First-principles data

compound; space group; system; functional; remark; solute-vacancy binding energy (positive if they attract) [eV]
MoSi2; I4/mmm; Pt migration by the vacancy mechanism, on Si's site, paired with a vacancy of Si; PBEsol on r2SCAN geometries; "not checked against measurements; may not be converged with the cell's size"; 0.25
orthorhombic TiSi2; Fddd; vacancy-assisted Rh migration, substitutional on the Ti site, paired with V_Ti, lattice parameters a < b < c; PBEsol on r2SCAN geometries; not checked against measurements; 0.44
tetragonal Ti2N; P4_2/mnm; vacancy-assisted Li migration, occupying the Ti lattice site, associated with a missing Ti atom; r²SCAN; not checked against measurements; 0.26
cubic HfN; Fm-3m; vacancy-assisted Pt migration, occupying the Hf lattice site, associated with a missing Hf atom; PBEsol on r2SCAN geometries; not checked against measurements; 0.60